Formula; Symmetry; Case; Functional; Mean atomic volume [Å³/atom]
Ga2AlP2As; Cm; +1.6% uniaxial strain along [100]; GGA-PBEsol; 21.2